With PET-OMAD-S (machine-learned potential), we obtain for tetragonal Li2AlBS4 (I-4) an energy of formation of -1.04 eV per atom.